Crystal & Space group & Case & Method & Remark & EA [eV] \\
\hline
monoclinic BaMnAs$_{2}$O$_{8}$ & C2/m & (100) surface plane, 8.1 Å thick film & HSE & not the ground state & 5.34 \\